Simulation summary

According to PBEsol, PtNi3S6 (space group R-3) (ordering with R-3 symmetry, 12% of pairs unlike) has a calculated bandgap energy of 0.00 eV. At the HSE06 level, Sc4ZrCd5 (space group P4/mmm) shows a c33 of 96.38 GPa, a c44 of 69.88 GPa, a Poisson's ratio (Hill) of 0.283, a polycrystalline longitudinal elastic wave velocity v_l of 4.500 km s⁻¹, a v_t (polycrystal) of 2.475 km s⁻¹ and a Debye temperature Θ_D from the average sound velocity of 293.4 K. At the r2SCAN+D3(BJ) level, Bi2SbGaSe6 (space group R3m) shows a crystallographic density D_x of 6.750 g/cm^3, a mean nearest-neighbour distance of 2.787 angstrom, a unit-cell edge length a of 4.003 angstrom, a lattice parameter c of 57.60 angstrom and a mean first-shell distance ⟨R⟩ for the Se site of 2.862 angstrom. According to optB88-vdW, Y2O2Te (space group I4/mmm) ((110) biaxial strain, ε_∥ = +2%, ε_⊥ = 0) has a harmonic average of the effective mass of holes over crystal directions of 0.454 mₑ, a total energy per atom referenced to zero strain of 8.751 meV atom⁻¹ and an average in-plane stress (tensile positive) of 3.547 GPa.